Computed values

We ran DFT (PBEsol) on Co3PtNi3 (R3m) (+2% uniaxial strain along [0001]) and found that its magnetic moment is 1.02 μB/atom.

When MoSbF (P-6m2) is calculated with DFT (LDA), the magnetic moment is 0.33 μB/atom.

We ran DFT (r2SCAN) on AlMnLa2O6 (P4/mmm) (at 4 GPa) and found that its magnetic moment is 0.40 μB/atom.

We ran DFT (PBE) on Ni4FeRu3 (R-3m) and found that its magnetic moment is 0.55 μB/atom.